formula	space group	case	method	remark	hole effective mass (harmonic mean over directions) [m0]
smithsonite (ZnCO3)	#167	ε_biax = +1% in the (0001) plane	GLLB-SC	-	1.867
ordered Sc0.5Ga0.5N	#8	-	LDA	-	0.519
cristobalite-like BPO4	-	uniaxial strain ∥ [100]: -0.5%	r2SCAN+D4	doubtful	3.655
ordered Hf0.25Zr0.25Ti0.5O2	#6	ε_biax = -0.8% in the (001) plane	PBE	doubtful	2.946
GeO	P4/nmm	-	rev-vdW-DF2	-	1.350
YAlS3	R32	-	PBEsol	doubtful	0.685
VCoSi	#216	ε_biax = -3% in the (001) plane	r2SCAN	-	0.650
ordered LiTa0.5Nb0.5O3	#146	-	r2SCAN	-	2.473